formula	symmetry	system	theory	remark	result
Ru2Ni3Al5	Cmmm	-	PBEsol	-	D(E) averaged from about 0.4 eV below to about 0.4 eV above EF 0.442 states/eV per atom
Rb2PtH6	Fm-3m	Cs atom occupying a Rb lattice site, 1 of 16 replaced	LAK	doubtful: it includes the strain energy of another functional's geometry	substitutional energy 0.10 eV
Y4AsSe3	Pm-3m	neutral As self-interstitial, supercell of 32 atoms	r²SCAN+D3(BJ)	-	D(E) averaged from about 0.4 eV below to about 0.4 eV above EF 0.358 states/eV per atom
BaCo2Ga9	P6/mmm	neutral interstitial H, 24-atom cell, chemical potentials of the pure elements	r2SCAN	-	formation enthalpy 0.36 eV
SnHg3S4	I-42m	-	PBEsol	-	average volume per atom 27.0 A^3/atom
La4Sn2O	I4/mmm	(100) slab, 4.8 Å slab	r2SCAN	-	E_surf 0.79 J m⁻²
β-molybdenum digermanide	I4/mmm	(100) slab, 8.2 Å slab	PBEsol	-	E_surf 2.20 J m⁻²
TaWSe2Te2	P3m1	-	HISS	-	D(E) averaged from about 0.4 eV below to about 0.4 eV above EF 0.317 states/eV per atom
La2ZnRhO6	P2_1/c	(010) slab, 8.5 Å slab	HSE06	-	calculated bandgap 1.51 eV
Cs2TeOF4	Cmcm	neutral O self-interstitial, supercell of 32 atoms	r²SCAN+rVV10	-	calculated maximum bandgap in the neighbourhood of the Fermi energy 4.173 eV; calculated HOMO-LUMO gap 4.173 eV
Sr2HfS4	Pbam	(100) slab, 10.9 Å slab	HSE12s+SOC	-	VBM depth below vacuum 5.76 eV
Sb2Se2Te	R-3m	vanadium atom occupying a Sb lattice site, 1 of 14 replaced	PBEsol+DMFT	-	largest screened d-shell local moment in the paramagnetic phase 2.702 μ_B; instantaneous d-shell moment (maximum over sites) 2.981 μ_B
CaZrCu2	P4/mmm	neutral Cu vacancy, 32-atom cell, from the pure elements	PET-MAD-S 1.6 (machine-learned potential)	-	formation enthalpy 0.93 eV
NaIrS2	P-3m1	neutral Li interstitial, 36-atom cell	r2SCAN	-	maximum host-atom displacement Δr_max 0.172 Å
HfTi4NbN6	P4/mmm	Mn atom occupying a Ti lattice site (site 2 of 2), 1 of 16 replaced	HSE06	-	total spin magnetic moment of the cell 4.598 μ_B; maximum local spin moment 4.007 μ_B
MgLa2Y	P4mm	(110) surface, 7.8 Å film	r²SCAN+D3(BJ)	-	work function φ 3.06 eV